DFT results

At the r2SCAN+rVV10 level, trigonal RbPd2Se3 [P-3m1] shows a mass per unit volume of 5.64 g/cm^3, an energy relative to competing phases of 8 meV per atom and a cohesion energy of 3.65 eV atom⁻¹.
At the r2SCAN+rVV10 level, elpasolite cesium sodium lanthanum bromide [Fm-3m] shows a min. optical phonon freq. of -25 cm⁻¹ and a highest vibrational frequency of 221 cm⁻¹.
At the r2SCAN, for the best-conducting or the mean polarisation level, CaNbO3 [Pnma] (wavelength: 633, thickness: 10) shows a lowest plasmon energy ħω_p (highest-conductivity or averaged polarization) of 2.12 eV.
According to HSE06, Sr2LuNbO6 double perovskite has a calculated band-gap energy of 4.88 eV.
According to r2SCAN, BiB3O6 [R3] has a calculated minimum direct band gap of 5.63 eV.
According to r2SCAN+rVV10, orthorhombic K3TaSe2S2 [Fmm2] has a formation enthalpy of -1.39 eV atom⁻¹.
According to r2SCAN, 3R-copper gallium oxide has an ε_elec from r2SCAN of 5.47.
At the r2SCAN+rVV10 level, hexagonal GaGeSe [P63mc] shows a mass per unit volume of 5.09 g/cm^3, an energy relative to competing phases of 8 meV per atom and a cohesion energy of 3.71 eV atom⁻¹.